First-principles data

ordered Sn0.25Ge0.75S0.5Se1.5 (#6); r2SCAN+D3(BJ) (remark: without LO-TO splitting); maximum zone-center phonon frequency (no LO-TO splitting) 336 1/cm
ZnS (R3m), +1.5% biaxial strain in the (0001) plane; r2SCAN; calculated direct band gap 2.610 eV [lab value: unstrained ZnS (zinc blende, F-43m): band gap 3.7 eV]
C38-type MnAlGe, +1% biaxial strain in the (110) plane; r2SCAN; net magnetic moment μ 0.80 μ_B/atom [lab value: unstrained MnAlGe (Cu2Sb type, P4/nmm): saturation moment per atom 0.567 μB (spontaneous moment)]
Ga4BP5 (#119); r2SCAN; calculated direct band gap 0.896 eV
Zr3Ru (#71); SCAN+rVV10; E_form -0.37 eV/atom
IrRu (#166); RPA@r2SCAN; E_form -0.04 eV/atom
LiBeAs (#186); HSE06; calculated band gap 2.00 eV
BaSiF6 (#166); r2SCAN; E_form -3.84 eV/atom [lab value: formation enthalpy -677.42 kcal/mol]